Calculated properties

DFT-LDA gives Ag2Ni3As (R-3m) a density of states N(E) averaged over approximately E_F ± 0.2 eV of 0.670 states/eV per atom.
mBEEF predicts that Fe2TaGe (Fm-3m) has a density of states N(E) averaged over approximately E_F ± 0.2 eV of 0.603 states/eV per atom, an avg. Fermi velocity v_F of 1.740 10⁵ m/s, a spin polarization near E_F of 99.48 % and a largest atomic spin magnetic moment of 0.678 μ_B.
r2SCAN-L gives VFe3 (Pm-3m) (+1% uniaxial strain along [111]) (remark: doubtful) a density of states N(E) averaged over approximately E_F ± 0.2 eV of 0.969 states/eV per atom, an avg. Fermi velocity v_F of 2.369 10⁵ m/s, a spin polarization near E_F of -81.97 %, a largest atomic spin magnetic moment of 2.137 μ_B, a total energy per atom referenced to zero strain of -0.801 meV atom⁻¹ and an applied uniaxial stress (σ > 0 for tension) of -1.514 GPa.
HSE06 hybrid DFT predicts that GeSb2Se2Te2 (R-3m) (-2% biaxial strain in the (10-10) plane) has a density of states N(E) averaged over approximately E_F ± 0.2 eV of 0.079 states/eV per atom, a total energy per atom referenced to zero strain of 7.482 meV atom⁻¹ and an average in-plane stress (tensile positive) of -1.958 GPa.
r2SCAN meta-GGA gives VNi6In (P4/mmm) a density of states N(E) averaged over approximately E_F ± 0.2 eV of 0.330 states/eV per atom.
rev-vdW-DF2 predicts that Ta2GaGe (R3m) has a density of states N(E) averaged over approximately E_F ± 0.2 eV of 0.618 states/eV per atom and an avg. Fermi velocity v_F of 5.058 10⁵ m/s.
TPSS predicts that TiNbSn2As2 (P4mm) has a density of states N(E) averaged over approximately E_F ± 0.2 eV of 0.349 states/eV per atom.
HSE06 hybrid DFT gives ScZrW4 (F-43m) a density of states N(E) averaged over approximately E_F ± 0.2 eV of 0.576 states/eV per atom, a Hill shear modulus of 82.86 GPa, a Hill-averaged Young's modulus of 220.2 GPa, a single-crystal elastic constant C11 of 301.7 GPa, a single-crystal elastic constant C12 of 170.2 GPa and a single-crystal elastic constant C44 of 96.73 GPa.
DFT-LDA predicts that Sc3CoAl3Ge2 (P-62m) (+1.5% (10-10) biaxial strain) has a density of states N(E) averaged over approximately E_F ± 0.2 eV of 0.326 states/eV per atom, a total energy per atom referenced to zero strain of 5.598 meV atom⁻¹ and an average in-plane stress (tensile positive) of 3.588 GPa.
r2SCAN meta-GGA predicts that TiV2Ru (F-43m) (at 9 GPa) has a density of states N(E) averaged over approximately E_F ± 0.2 eV of 1.075 states/eV per atom and an avg. Fermi velocity v_F of 3.984 10⁵ m/s.
HSEsol predicts that BaMgIn3 (I4mm) has a density of states N(E) averaged over approximately E_F ± 0.2 eV of 0.234 states/eV per atom.
MS-PBEl gives TaCu (P4/nmm) a density of states N(E) averaged over approximately E_F ± 0.2 eV of 0.886 states/eV per atom and an avg. Fermi velocity v_F of 3.285 10⁵ m/s.
HSE12s predicts that In4AuSb5 (Imm2) (on the lattice of In4GaSb5) has a density of states N(E) averaged over approximately E_F ± 0.2 eV of 0.460 states/eV per atom.
DFT (PBEsol) predicts that Hf4AgCu (P4/mmm) has a density of states N(E) averaged over approximately E_F ± 0.2 eV of 0.515 states/eV per atom, a Hill shear modulus of 57.86 GPa, a Hill-averaged Young's modulus of 150.8 GPa, a single-crystal elastic constant C11 of 207.9 GPa, a single-crystal elastic constant C12 of 71.87 GPa and a single-crystal elastic constant C13 of 105.2 GPa.
vdW-DF gives YMnPb (P63/mmc) (in the ScMnPb lattice) a density of states N(E) averaged over approximately E_F ± 0.2 eV of 0.831 states/eV per atom, a spin polarization near E_F of -50.93 % and a largest atomic spin magnetic moment of 3.373 μ_B.
DFT (PBEsol) predicts that ZrNi2Si2 (I4/mmm) has a density of states N(E) averaged over approximately E_F ± 0.2 eV of 0.591 states/eV per atom, a polarization-averaged intraband plasma energy of 5.247 eV, an ω_p (basal plane) of 4.601 eV, a Drude plasma energy ħω_p along the c axis of 6.344 eV, a mean ρ_0 × λ over crystal directions of 9.522 10⁻¹⁶ Ω m² and a basal-plane ρλ of 11.47 10⁻¹⁶ Ω m².